thortveitite-type Mn2P2O7 [C2/m] (-0.5% biaxial strain in the (100) plane) was studied in DFT-r2SCAN, where its largest spin moment on one atom equals 4.567 μB.